First-principles data

Task: estimate the PET-OMat-S (machine-learned potential) result for monoclinic BiAu2BaSb (P2_1/m, monoclinic).
Answer: lowest optical phonon at the zone centre (negative if imaginary) 25.12 cm⁻¹

Q: What does PBEsol give for FeCo3 (P63/mmc)?
A: The lowest optical phonon at the zone centre (negative if imaginary) is 110.1 cm⁻¹.